GGA-PBEsol gives Sn2GePb [Pmm2] a heat of formation of 0.1 eV per atom.

GGA-PBE predicts that ScSi2NbO8 [I-4m2] (+2.4% biaxial strain in the (001) plane) (remark: doubtful) has an electron effective mass of 2.26 mₑ.

GGA-PBEsol gives NaLi2F3 [P21/m] an electron effective mass of 0.73 mₑ.

r²SCAN gives GeSi3 [Imm2] a volume of 21 Å³/atom.

GGA-PBE predicts that ordered Sn0.5Si0.5O2 [Cmmm] has a volume of 10 Å³/atom.

GGA-PBEsol gives K2HF [P4/mmm] (+3% biaxial strain in the (110) plane) a calculated minimum direct band gap of 3.949 eV.

PBEsol+U predicts that perovskite KNiF3 (-2.4% uniaxial strain along [110]) has a net magnetization of 0.0 μB per atom.

HSE03 predicts that Li4ScNbN4 [P2/m] has a calculated minimum direct band gap of 1.714 eV.